Calculated properties

crystal; space group; theory; interband contribution to ε2 at 0.5 eV; interband contribution to ε2 at 0.75 eV; interband contribution to ε2 at 1 eV; interband contribution to ε2 at 1.25 eV; interband contribution to ε2 at 1.5 eV; interband contribution to ε2 at 2 eV
LaAu2Ga2; I4/mmm; r²SCAN; 44; 33; 28; 29; 25; 16